Simulation summary

Task: estimate the AM05 result for AlGaSnBi$_{2}$ in I$\bar{4}$m2 (remark: doubtful).
Answer: energy relative to the P4/nmm order -7.696 meV/atom

Task: estimate the LDA result for PtSiGe in I$\bar{4}$ (remark: doubtful: it includes the strain energy of another functional's geometry).
Answer: energy relative to the P4/nmm order 18.92 meV/atom

Q: What does vdW-DF3-opt2 give for In$_{2}$AsP in Imma (remark: doubtful: it includes the strain energy of another functional's geometry)?
A: The energy relative to the P4/nmm order is 1.067 meV/atom.